Computed values

Calculations on TiSiO4 (Cmmm) with rigid-ion Morse (force field) (remark: without LO-TO splitting) yield a highest-frequency Γ mode without LO–TO splitting of 953 cm-1.